DFT results

[rev-vdW-DF2] the reaction SiHCl3* → SiCl3* + H* on Si-terminated TaSi2(10-12) precovered with 3.9 N(CH3)2 per nm², 1.53 nm² cell (remark: the barrier may be too low, as DFT didn't follow the whole path): length of the breaking Si-H bond in the transition state = 2.10 Å, modulus of the imaginary harmonic frequency of the transition structure on a rigid slab = 850 cm^-1, net charge on the adsorbate at the saddle point (Bader partitioning) = -0.60 e, E_ZPE(TS) − E_ZPE(IS) = -0.14 eV
[rev-vdW-DF2] surface reaction SiHC(CH3)(NCH3)2_ads → SiC(CH3)(NCH3)2_ads + H_ads on NiSi(010) terminated by both Ni and Si atoms (axis convention b < a < c) (remark: the surface itself rearranges): length of the breaking Si-H bond in the transition state = 1.82 Å, modulus of the imaginary harmonic frequency of the transition structure on a rigid slab = 398 cm^-1, net charge on the adsorbate at the saddle point (Bader partitioning) = -1.15 e, E_ZPE(TS) − E_ZPE(IS) = -0.04 eV
[rev-vdW-DF2] cleavage of SiH3Cl* into SiH2Cl* + H* on a CoSi2(111) slab terminated by Si and pre-covered by 3.4 acac per nm², 1.49 nm² cell, acac: acetylacetonate (remark: the layer has a lower arrangement that the search missed; a lower path, on which other bonds change too, may exist; a lower path may have been missed; DFT didn't follow the whole path): length of the breaking Si-H bond in the transition state = 1.66 Å, modulus of the imaginary harmonic frequency of the transition structure on a rigid slab = 332 cm^-1, net charge on the adsorbate at the saddle point (Bader partitioning) = -0.30 e, E_ZPE(TS) − E_ZPE(IS) = -0.08 eV
[rev-vdW-DF2] SiH3Cl(ads) → SiH2Cl(ads) + H(ads) on MoSi2(112) (tetragonal, Si termination, I precoverage 5.6 nm⁻²), cell cross-section 1.24 nm^2 (remark: the surface itself rearranges; the layer rearranges into a higher form than its reference, and a lower one may exist; the search may have missed a lower arrangement of the layer): length of the breaking Si-H bond in the transition state = 1.95 Å, modulus of the imaginary harmonic frequency of the transition structure on a rigid slab = 713 cm^-1, net charge on the adsorbate at the saddle point (Bader partitioning) = -0.40 e, E_ZPE(TS) − E_ZPE(IS) = -0.07 eV
[rev-vdW-DF2] surface reaction SiHCl3* → SiCl3* + H* on the (110) face of CsCl-type RuSi with mixed Ru–Si termination and 6.2 preadsorbed CO per nm², cell cross-section 0.97 nm^2 (remark: DFT didn't follow the whole path): length of the breaking Si-H bond in the transition state = 1.58 Å, modulus of the imaginary harmonic frequency of the transition structure on a rigid slab = 97 cm^-1, net charge on the adsorbate at the saddle point (Bader partitioning) = 0.00 e, E_ZPE(TS) − E_ZPE(IS) = -0.03 eV
[rev-vdW-DF2] the reaction Si2H6* → SiH3SiH2* + H* on Si-terminated NiSi2(111) precovered with 15.6 Si per nm², 1.15 nm² cell: length of the breaking Si-H bond in the transition state = 1.75 Å, modulus of the imaginary harmonic frequency of the transition structure on a rigid slab = 507 cm^-1, net charge on the adsorbate at the saddle point (Bader partitioning) = -0.23 e, E_ZPE(TS) − E_ZPE(IS) = -0.11 eV
[rev-vdW-DF2] the reaction Si3H8* → SiH3SiH2SiH2* + H* on Si-terminated tetragonal WSi2(112) precovered with 12.9 O per nm², 1.24 nm² cell (remark: the surface itself rearranges; may include a further rebuilding of the surface): length of the breaking Si-H bond in the transition state = 2.15 Å, modulus of the imaginary harmonic frequency of the transition structure on a rigid slab = 1057 cm^-1, net charge on the adsorbate at the saddle point (Bader partitioning) = -0.31 e, E_ZPE(TS) − E_ZPE(IS) = -0.05 eV